First-principles data

Formula  Space group  Method  Volume [Å³/atom]
intermetallic Pt2CuAl  P3m1, trigonal  EAM (force field)  14